First-principles data

At the HSE06 level, a S-for-N substitution (S_N) in sinoite (Si2ON2) shows a distance from the S atom to its nearest neighbour, Si (charge +1) of 2.11 Å, a displacement of the S atom from the lattice site (charge +1) of 0.70 Å, a distance from the S atom to its nearest neighbour, Si (charge -1) of 2.04 Å, a displacement of the S atom from the lattice site (charge -1) of 1.95 Å, a distance from the S atom to its nearest neighbour, Si (charge -3) of 2.26 Å and a displacement of the S atom from the lattice site (charge -3) of 2.09 Å. At the HSE06 level, an Y-for-Si substitution (Y_Si) in beta-Si3N4 (net charge +1, S = 1 spin state, roughly Cs-symmetric) (remark: such values missed their lab check; not corrected for spin contamination) shows a zero-field splitting D (spin-spin part only) of 37589 MHz and a size of the zero-field splitting E (spin-spin part only) of 253 MHz. According to optB86b-vdW, a 5-layer stack of WS2 in AbA BaB AcA CaC AcA stacking (stacking order: bottom → top, anions: uppercase) (remark: not checked against measurements) has a valence band maximum relative to the vacuum above of -5.354 eV and a conduction band minimum relative to the vacuum above of -4.260 eV. At the RPBE//r²SCAN+rVV10 level, the reaction O-Hf(OMe)3* + H → O-Hf(OMe)2* + MeOH (ligand's removal by a hydrogen atom; following O-H* + Hf(OMe)4 → O-Hf(OMe)3* + MeOH; the grafted Hf is bonded to one O and one OH of the surface) on SiO2(101) surface (α-cristobalite) bearing 4.9 OH/nm² as single silanols (1.63 nm² supercell) (remark: not checked against measurements) shows an adsorption energy before reaction (negative if bound) of 0.00 eV, a reaction energy (from the separated reactants to the separated products) of 0.44 eV, a reaction energy (from the separated reactants to the adsorbed products, before desorption) of 0.29 eV and a desorption energy of the gaseous product of 0.15 eV. According to r²SCAN, wurtzite GaN alloyed with Ca and Zr at 8.33% and 8.33% of the cation sites, respectively ((0001) layer biaxially strained by 0%, one quasi-random Ga40Ca4Zr4N48 structure, one polar domain) (remark: not checked against measurements) has a piezoelectric constant e33 of 1.07 C/m², a piezoelectric constant e31 of -0.44 C/m², a piezoelectric constant e15 of -0.30 C/m² and a piezoelectric constant e31,f of a clamped film of -0.82 C/m². At the PBEsol on r²SCAN geometries level, an added tin atom in sp²-hybridized amorphous BN (EF = (E_VBM + E_CBM)/2) (remark: not checked against measurements; the glass is a bond-switching model; no lower charge was tried; the guest binds to a flaw of the glass in some cells; an electronic state is unsure; charge or spin leaves the guest in some cells) shows a most stable charge state of 0.00 e. At the ωB97M-V//r²SCAN+rVV10 level, the reaction Ru(dmbd)(CO)2* + H2 → Ru(dmbd)(CO)2(H2) (which leaves the surface) on amorphous HfO2 (6.7 OH/nm²) after the reaction Ru(dmbd)(CO)3 → Ru(dmbd)(CO)2* + CO (surface cell area 1.19 nm²) (remark: not checked against measurements; a lower path may exist; one patch of a glass that a learned potential made; the precursor's own reaction is doubtful; the reference surface relaxed to a lower form; the saddle may be that of another motion) shows a transition-state energy (relative to the separated reactants) of 0.52 eV. According to r²SCAN+SOC + Boltzmann transport with a constant mean free path, SrAg2Si2 [I4/mmm] (r2SCAN structure) (remark: the same calculation in r2SCAN missed its lab check; a component's sign depends on the scattering that is assumed) has an ordinary weak-field Hall coefficient at 295 K (negative if electron-like) (field along a) of -0.696 ×10⁻¹⁰ m³/C, an ordinary weak-field Hall coefficient at 295 K (negative if electron-like) (field along c) of 0.070 ×10⁻¹⁰ m³/C and an ordinary weak-field Hall coefficient at 295 K (negative if electron-like) (averaged over directions) of -0.441 ×10⁻¹⁰ m³/C. At the r²SCAN-D4//ωB97X-D3(BJ) level, the gas-phase DEA pathway of C2F5CN with C2F5⁻ as the ionic fragment and CN as the neutral fragment (parent molecule: pentafluoropropionitrile) (remark: not checked against measurements) shows a thermochemical threshold energy at 0 K of 2.89 eV. At the r²SCAN ΔSCF on r²SCAN+rVV10 geometries level, a Cl atom (bonded to Si, and to Mo of the surface; one of 2 alike) of intact adsorbed Si(nPr)Cl3 on pristine molybdenum (110) substrate (areal coverage of 0.89 per square nanometer) (remark: its lab check passed, but had no case like this; at best metastable, as a reacted form is lower) shows a core-level Cl 2p3/2 binding energy (from the Fermi level, calibrated to one measured line) of 200.67 eV. According to ωB97X-D3(BJ), gaseous ZnMe(OMe) (name: methoxo(methyl)zinc) has a zero-point energy of 2.098 eV. At the RPBE//rev-vdW-DF2 level, the surface reaction SiH3CH3* → SiH2CH3* + H* on the Si-terminated MnP-type RhSi(011) surface (axes b < a < c) (remark: not checked against measurements) shows a reaction energy (each species adsorbed separately) of -0.95 eV. At the r²SCAN level, an extra Ir atom in amorphous HfSiO4 (charge 0, mean over cells) (remark: a learned potential made the glass) shows a Bader charge of Ir (at the transition state of migration) of 0.08 e, a net spin moment (at the transition state of migration) of 1 μB, a distance from Ir to its nearest atom (at the transition state of migration) of 2.09 Å and a strain energy of the glass (at the transition state of migration) of 1.71 eV. According to r²SCAN, an O atom (bonded to 1 In and 2 Ga; to 2 In and 2 Ga without the defect; 3.65 Å from the defect) at interstitial H (charge +1; as a hydroxyl; nearest metals Zn at 2.4 Å, In at 2.6 Å, Ga at 2.6 Å, In at 2.8 Å and In at 2.9 Å) in a-InGaZnO4 cooled at a rate of 270 × 10¹² K/s (remark: not checked against measurements; a learned potential made the glass; without the cell's charged background, about 0.2 eV higher per unit of positive charge; with the core hole its sign may differ) has an initial-state O 1s binding-energy shift (relative to its element's mean in the defect-free film) of 0.28 eV and an initial-state O 1s binding-energy shift (relative to the same atom without the defect) of 0.06 eV. At the B2GP-PLYP-D3(BJ)//ωB97X-D3(BJ) level, the gas-phase dissociative ionization e⁻ + (SiMeCl2)2 → SiMeCl2⁺ + SiMeCl2 + 2 e⁻ (parent molecule: 1,1,2,2-tetrachloro-1,2-dimethyldisilane) (remark: not checked against measurements) shows a thermochemical threshold energy at 0 K of 10.60 eV. At the r²SCAN+rVV10 level, the reaction Si2H6(g) + H* → SiH3* + SiH4(g) (exchange with a surface group; the molecule's Si atom gives one of its own H atoms to the leaving group, and takes the surface's) at a surface Si atom on (110) face of silicon capped with hydrogen atoms (1.25 nm² supercell) (remark: not checked against measurements) shows an adsorption energy before reaction (negative if bound) of -0.21 eV, a reaction energy (from the separated reactants to the separated products) of -0.20 eV, a reaction energy (from the separated reactants to the adsorbed products, before desorption) of -0.35 eV and a desorption energy of the gaseous product of 0.15 eV.